Simulation summary

Formula	Case	Method	Remark	Isotope shift of the harmonic wavenumber (¹⁸O in place of ¹⁶O at an O 1.81 Å from the defect's Al) [cm-1]
hexagonal lanthanum sesquioxide	F replacing O neighboring Al replacing La, charge +1, at a 6-fold site of O, Cs symmetry, local vibrational mode: the 3rd highest of 4, mostly of atoms other than the defect's Al and F	r2SCAN meta-GGA	its lab check passed, but had no case like this	-12.5